Calculated properties

[r2SCAN] ScMo₅ (space group #123): V/N = 16.4 Å3/atom